Computed values

- amorphous InGaZnO4, O atom (bonded to 2 Ga and 1 Zn; 2.83 Å from the defect) at an O vacancy holding two H (charge 0; as two H on metals; the missing O was bonded to 1 In, 1 Ga and 1 Zn; nearest metals Ga at 1.9 Å, Zn at 2.3 Å, In at 2.5 Å, Ga at 2.8 Å and Ga at 3.1 Å): r2SCAN (remark: not checked against measurements; a learned potential made the glass; includes a lasting rearrangement of the glass; with the core hole its sign may differ) O 1s binding energy shift without final-state effects, relative to the O average in the defect-free film 0.59 eV, initial-state O 1s core-level shift (CLS) from the same atom's binding energy in the pristine structure 0.31 eV